Crystal & Space group & Case & Method & Remark & Substitution energy [eV] \\
\hline
Au3AgIn & P3m1 & Zn substituting for In, 1 in 6 & DFT-PBE & doubtful & 0.3 \\
trigonal Ge3 S1 Se1 Te1 & P3m1, trigonal & Al replacing Ge (Al$_{\mathrm{Ge}}$) (next to 3 S and 3 Se), on 1 of 12 sublattice sites & DFT (LDA) & - & -0.5 \\
rhombohedral Na1 O2 Tl1 & R$\bar{3}$m, rhombohedral & N replacing O (N$_{\mathrm{O}}$), on 1 of 14 sublattice sites & DFT-PBE & - & 4.6 \\
rhombohedral Al1 In3 O6 & R3, rhombohedral & Cd replacing In (Cd$_{\mathrm{In}}$) (site 3 of 3), on 1 of 12 sublattice sites & DFT (r2SCAN) & - & 3.2 \\
cubic Al2 Co1 Ru1 & Fm$\bar{3}$m, cubic & Cu replacing Ru (Cu$_{\mathrm{Ru}}$), on 1 of 8 sublattice sites & DFT (r2SCAN) & doubtful & 0.7 \\
KHgSb & P-6m2 & Ag substituting for Hg, 1 in 8 & DFT-PBE & - & 0.2 \\
trigonal C2 Ge2 Si3 Sn1 & P3m1, trigonal & In replacing Sn (In$_{\mathrm{Sn}}$), on 1 of 4 sublattice sites & DFT-PBEsol & - & -0.2 \\
orthorhombic Ge1 O4 Si1 & C222$_1$, orthorhombic & P replacing O (P$_{\mathrm{O}}$) (site 1 of 2), on 1 of 16 sublattice sites & DFT-PBEsol & - & 5.3 \\
tetragonal Ag1 Zr3 & P4/mmm, tetragonal & Cd replacing Ag (Cd$_{\mathrm{Ag}}$), -1% (001) epitaxial strain, dopant fraction 1/8 & PET-OMat-S (machine-learned potential) & - & -0.3 \\
cubic C1 Ge3 Si4 & P$\bar{4}$3m, cubic & As replacing Ge (As$_{\mathrm{Ge}}$), on 1 of 12 sublattice sites & MACE-MPA-0 (machine-learned potential) & - & -0.3 \\
Y3ScCu4 & Im-3m & Ca substituting for Sc, 1 in 4 & MACE-MPA-0 (machine-learned potential) & - & 0.1 \\
Mo5B2Si & Fmmm & Ga substituting for Si, 1 in 4 & DFT (r2SCAN) & doubtful: it includes the strain energy of another functional's geometry & 0.9 \\